First-principles data

According to r²SCAN+rVV10, Ba2USbSe6 [P2_1/c] has a net magnetic moment of 0.00 μB per atom.
At the r2SCAN level, Sc3CP [Cmcm] shows a net magnetic moment of 0.00 μB per atom.